First-principles data

formula	symmetry	system	theory	remark	result
Ta₅NbN₆	P-62m, #189	(10-10) face, 13.5 Å thick film	rev-vdW-DF2	doubtful: it includes the strain energy of another functional's geometry	surface energy 3.6 J/m²
strontium titanium oxide	P4mm, #99	point defect Liᵢ×, relative to the pure elements, supercell of 40 atoms	r²SCAN	doubtful: it includes the strain energy of another functional's geometry	defect formation energy 0.7 eV